Computed values

RPA@r²SCAN gives tetragonal Au1 In1 Pd2 (P4/mmm) an E_f of -0.50 eV per atom. DFT (PBEsol) gives trigonal C4 Hf2 Sn1 Ti1 (P3m1) an E_f of -0.01 eV per atom. PET-MAD-S 1.6 (machine-learned potential) gives trigonal Ca3 Cu2 (P-3m1) an E_f of 0.03 eV per atom. SG4 gives orthorhombic Ag1 Cs1 F4 Rb2 (Imm2) (remark: doubtful: it includes the strain energy of another functional's geometry) an E_f of -2.11 eV per atom. PET-OMAD-S (machine-learned potential) gives TaV3CN (Imm2) an E_f of -0.73 eV per atom. N12 gives LuCuO2 (R-3m) an E_f of -2.33 eV per atom. HSE06 hybrid DFT predicts that trigonal Mo1 S3 Te1 Ti1 (P3m1) (remark: doubtful: it includes the strain energy of another functional's geometry) has an E_f of -0.94 eV per atom. SCAN gives Sc4BiSb3Se4 (I4mm) (remark: doubtful: it includes the strain energy of another functional's geometry) an E_f of -1.19 eV per atom. AM05 gives D019 Ti3Ga (P63/mmc) (remark: doubtful: it includes the strain energy of another functional's geometry) an E_f of -0.36 eV per atom. r2SCAN meta-GGA predicts that hexagonal N3 Ru1 Ti1 W1 (P-6) has an E_f of -0.60 eV per atom. MS1 gives TiWSeTe3 (P3m1) (remark: doubtful: it includes the strain energy of another functional's geometry) an E_f of -0.40 eV per atom. r2SCAN meta-GGA gives tetragonal Ba1 Ge2 Sn2 (I4/mmm) an E_f of -0.25 eV per atom. optB88-vdW gives trigonal Bi2 Cs1 K5 (P3m1) (remark: doubtful: it includes the strain energy of another functional's geometry) an E_f of -0.53 eV per atom. RPA@r²SCAN predicts that monoclinic Cl2 Cs1 (C2/m) (remark: doubtful: it includes the strain energy of another functional's geometry) has an E_f of -1.52 eV per atom. MACE-MPA-0 (machine-learned potential) predicts that tetragonal Pd1 Pt1 Zn8 (P4/m) has an E_f of -0.30 eV per atom. vdW-DF2 predicts that YScRuAg (P4mm) has an E_f of -0.54 eV per atom. LAK predicts that AgAl4Si (I41/amd) (remark: doubtful: it includes the strain energy of another functional's geometry) has an E_f of 0.19 eV per atom. PET-OMAD-S (machine-learned potential) gives monoclinic Al1 In1 N4 Sc2 (Pm) an E_f of -1.23 eV per atom. r2SCAN meta-GGA gives Y2AsTe (R-3m) an E_f of -1.78 eV per atom. optB88-vdW predicts that HfTi3N2 (Imma) has an E_f of -1.41 eV per atom. mBEEF gives Tl2Sn2S3 (C2/m) (remark: doubtful: it includes the strain energy of another functional's geometry) an E_f of -0.38 eV per atom. r2SCAN meta-GGA predicts that monoclinic Mg3 S2 Se1 Te3 Zn3 (Cm) has an E_f of -0.97 eV per atom. DFT-LDA predicts that rhombohedral Ag1 Co2 Sn4 (R-3m) has an E_f of -0.13 eV per atom. vdW-DF3-opt1 predicts that Ti2MoPd (P4/mmm) has an E_f of -0.46 eV per atom.